Computed values

According to TASK, Ta3Zr5Ra3LiO21 (space group Cmc2_1) has a computed direct–fundamental bandgap difference (TASK) of 0.00 eV.
At the r2SCAN, with independent particles level, RuBaSi (space group P4/nmm) shows an imaginary part of the film's refractive index at 193 nm of 1.25, a refractive index n of the film at 193 nm of 1.43 and an absorber thickness for OD = 3 at λ = 193 nm of 87 nm.